compound; symmetry; system; experiment; functional; remark; result
MgAl2S2Se2; R-3m; P substituting for Se, under -2.4% of biaxial strain in the (0001) plane (on the ordered crystal's own axes), 1 in 8; -; revPBE+D3(BJ); -; "computed largest spacing between adjacent energy levels near the Fermi level 2.385 eV; computed energy of the lowest unoccupied state relative to the highest occupied state 0.000 eV"
ordered MoTe1.75Se0.25; -; two-dimensional (2D) nanosheet; -; r2SCAN meta-GGA; doubtful; IP 5.15 eV
ordered Si2Sn0.5Ge0.5C; Pm; -; -; DFT (PBE); -; ΔEf 0.32 eV/atom
Ru; -; (10-10) film, about 9 Å thick; -; DFT (PBEsol); -; vacuum work function 4.86 eV
Pt; -; Mn at a substitutional site, 1 in every 27 substituted; -; DFT (PBEsol); -; energy of substitution -1.35 eV
marcasite FeTe2; -; (010) surface plane, film 9.4 angstroms in thickness; -; r2SCAN meta-GGA; doubtful; vacuum work function 4.89 eV
alpha-NaN3; -; (100) surface plane, film 17.7 angstroms in thickness; -; MACE-MPA-0 (machine-learned potential); doubtful; specific surface energy 0.28 J/m²
ordered Sn0.5Si1.5GeC; P3m1; (11-20) surface plane, film 3.6 angstroms in thickness; -; PET-OMat-S (machine-learned potential); -; specific surface energy 0.58 J/m²
beta-Si3N4; P6_3/m; (0001) surface plane, film 5.8 angstroms in thickness; Si3N4 (amorphous): electron affinity = 2.1 eV; r2SCAN meta-GGA; -; E_vac − E_CBM 3.70 eV
CuHfZr; C2/m; -; -; SevenNet-l3i5 (machine-learned potential); doubtful: it relaxed to a cell whose proportions differ from the given one's by over 8%; cell volume per atom 19.3 Å³ per atom
CrOCl; -; two-dimensional (2D) nanosheet; -; DFT-LDA; -; "cell parameter a 3.123 angstrom; lattice constant b 3.789 angstrom; vertical height h between the lowest and highest atoms 5.005 angstrom"
Al2NP; R3m; neutral interstitial N, 28 atoms per supercell; -; DFT (PBE); doubtful: the moment doesn't fit the electron count, so bands are partly filled on this k-mesh; computed energy of the lowest unoccupied state relative to the highest occupied state 0.000 eV
Pt3PdSi2; C222; -; -; PET-OMat-S (machine-learned potential); -; B0 186 GPa
PdAu; -; thin (11-20)-oriented layer, ~8 Å thick ({110} of the parent cubic lattice), outermost Pd replaced by Ag; -; DFT (PBEsol); -; vacuum work function 4.83 eV
delta-WN; P-6m2; -; -; optB88-vdW; -; DOS near EF (about ±0.4 eV) 0.532 states/eV per atom
GaN; -; -; band gap = 3.42 eV (wurtzite, 300 K); HSE06@PBE; -; computed Eg 3.21 eV